Calculated properties

Compound & Symmetry & Method & Result \\
\hline
K2NbO3(OH) & Cm, No. 8 & DFT (r2SCAN) & energy above the convex hull of competing phases 6 meV atom⁻¹ \\
Ba3B2C4N4 & C2/m, No. 12 & r²SCAN+rVV10 & min. optical phonon freq. 51 1/cm; highest phonon frequency at Γ with the non-analytical term correction 1992 1/cm; total width of the hyperbolic bands 285 1/cm; lowest polar transverse optical phonon frequency ωTO 75 1/cm \\